Simulation summary

Cl24CuGa6Sb7Te8 (space group P-1, no. 2) by r²SCAN+rVV10 shifted to the HSE06 gap → static index of refraction (electronic only) 2.35, high-frequency dielectric constant 5.51, index of refraction n for 589 nm light 2.63, birefringence Δn at long wavelengths 0.069, Δn(589 nm) 0.334, energy at which direct absorption first reaches 1 per micrometre 2.02 eV
As2HfO8Pb (space group C2/m, no. 12) by r²SCAN shifted to the HSE06 gap → static index of refraction (electronic only) 1.85, high-frequency dielectric constant 3.44, index of refraction n for 589 nm light 1.89, birefringence Δn at long wavelengths 0.074, Δn(589 nm) 0.077, νd 38
GeO3Zn (space group C2/c, no. 15) by r²SCAN shifted to the HSE06 gap → static index of refraction (electronic only) 1.85, high-frequency dielectric constant 3.43, index of refraction n for 589 nm light 1.88, birefringence Δn at long wavelengths 0.031, Δn(589 nm) 0.031, νd 41
BrO4Yb3 (space group Cmcm, no. 63) by r²SCAN shifted to the HSE06 gap → static index of refraction (electronic only) 1.86, high-frequency dielectric constant 3.46, index of refraction n for 589 nm light 1.89, birefringence Δn at long wavelengths 0.047, Δn(589 nm) 0.055, νd 43